DFT results

Crystal  Symmetry  Case  Method  Remark  Result
LaIrSiO  P4/nmm  -  OFR2  -  density of states within about 0.2 eV of the Fermi level 0.166 states/eV per atom
w-boron nitride  -  -  r2SCAN+rVV10  -  energy relative to the P63/mmc structure 41.71 meV/atom
ZnCdInPN4  Pc  -  r2SCAN+D4  -  electron effective mass 0.23 electron masses
magnesium selenide  P4₂/mnm  (100) plane strained biaxially by +0.8%  DFT-PBEsol  -  volume 27.2 Å³ per atom
BaMgAg  P4/nmm  -  r2SCAN+SOC  -  density of states within about 0.4 eV of the Fermi level 0.723 states/eV per atom
hexagonal mercury monoxide  -  under uniaxial strain of +1.6% in the [0001] direction  HSE06+D3  doubtful: two programs disagree under rVV10  calculated smallest direct gap 2.837 eV
SrMg3O4  Cmmm  -  PET-OMAD-S (machine-learned potential)  -  shear modulus (Hill average) 79.46 GPa; Young's modulus (Hill average) 198.0 GPa; Poisson's ratio (Hill average) 0.246; longitudinal speed of sound in a polycrystal 7.567 km/s; transverse speed of sound in a polycrystal 4.391 km/s; elastic Debye temperature 646.3 K
Hf₃S₄Se₂  P3m1  -  rSCAN  -  electron effective mass 0.60 electron masses